A neutral B vacancy (site 1 of 2) in CaAlB3O7 (Cmme) (48-atom cell) was studied in DFT (PBEsol), where its net spin moment of the cell equals 3 μB and its largest spin moment on one atom equals 0.430 μB.
A neutral Al vacancy (site 2 of 2) in In4GaAl2As7 (R3m) (42-atom cell) was studied in DFT-LDA (remark: doubtful), where its net spin moment of the cell equals 0.000 μB and its largest spin moment on one atom equals 0.000 μB.
Within DFT-LDA, v_Na⁰ in orthorhombic sodium iodate (NaIO₃) (Pnma, orthorhombic) (40-atom cell) is found to have a net spin moment of the cell of 1 μB and a largest spin moment on one atom of 0.472 μB.
Within HSE06 hybrid DFT, B_C in AA-stacked graphite (carbon) (1 in 36) (remark: doubtful) is found to have a net spin moment of the cell of 0.000 μB and a largest spin moment on one atom of 0.000 μB.
Within DFT (PBEsol), Au substituting for Ti in anatase TiO2 (I41/amd) (1 in 10) is found to have a net spin moment of the cell of 1 μB and a largest spin moment on one atom of 0.354 μB.
Mn_Fe in monoclinic LiFeSi₂O₆ (C2/c, monoclinic) (1 in 4) was studied in r2SCAN+rVV10 (remark: not the ground state), where its net spin moment of the cell equals 19 μB and its largest spin moment on one atom equals 4.048 μB.
Within PBEsol+U+SOC, Ta_Cm in cubic CmO₂ (Fm3̄m, cubic) (1 in 8) is found to have a net spin moment of the cell of 40.7 μB, a largest spin moment on one atom of 6.322 μB and a largest orbital moment on one atom, in size of 0.302 μB.
Within SOGGA, Zn_Si (next to 6 Ca and 3 Sr) in trigonal SrCaSi (P31m, trigonal) (1 in 9) is found to have a net spin moment of the cell of 1.996 μB and a largest spin moment on one atom of 0.136 μB.
Within DD-r2SCANH, Re substituting for Fe in LiLa2FeO6 (R-3) (1 in 4) (remark: not the ground state) is found to have a net spin moment of the cell of 7 μB and a largest spin moment on one atom of 2.775 μB.
Within DFT-LDA, Naᵢ⁰ in elpasolite Cs₂NaSbCl₆ (30-atom cell) is found to have a net spin moment of the cell of 1 μB and a largest spin moment on one atom of 0.834 μB.
Within r2SCAN meta-GGA, Ge substituting for O (2-fold site) in ZnMoO4 (P2/c) (6.25% Ge) is found to have a net spin moment of the cell of 2 μB.
Within DFT-LDA, v_Ag⁰ in monoclinic AgMnBr₃ (C2/m, monoclinic) (30-atom cell) is found to have a net spin moment of the cell of 29 μB and a largest spin moment on one atom of 4.668 μB.
Within r2SCAN+rVV10, v_Se⁰ (next to 2 Cr and 1 Se) in monoclinic CrAuSe₄ (P2/m, monoclinic) (24-atom cell) is found to have a net spin moment of the cell of 0.000 μB and a largest spin moment on one atom of 3.028 μB.
Within r2SCAN meta-GGA, v_As⁰ in tetragonal UAsS (P4/nmm, tetragonal) (24-atom cell) (remark: doubtful) is found to have a net spin moment of the cell of 21.7 μB.
Within DFT (PBEsol), Cu_Se⁰ (site 1 of 3) in monoclinic Ba₂ThCu₂Se₅ (C2/m, monoclinic) (30-atom cell) (remark: doubtful) is found to have a net spin moment of the cell of 0.493 μB and a largest spin moment on one atom of 0.049 μB.
Hf_Ta in rhombohedral Li₂TaBiO₆ (R3, rhombohedral) (1 in 7) was studied in DFT-LDA (remark: doubtful), where its net spin moment of the cell equals 0.018 μB and its largest spin moment on one atom equals 0.001 μB.